First-principles data

HSE06 predicts that Ga₄O₇Sr (No. 15) (ε = +1.6% along [001], all other strain components zero) has a theoretical band gap of 4.32 eV. HSE06 predicts that ordered Sc₀.₇₅Al₀.₂₅N (No. 65) (under biaxial strain of -0.5% in the (001) plane) has a theoretical smallest direct gap of 1.279 eV. SevenNet-0 (machine-learned potential) predicts that ordered Mg₂In₀.₅Ga₀.₅SbN₄ (No. 6) has a bulk modulus of 123 GPa. r2SCAN predicts that LuCuO2 (R-3m) (+2% biaxial strain in the (10-10) plane, other dimensions held) has a lowest optical phonon at the zone centre (negative if imaginary) of 110.8 cm⁻¹.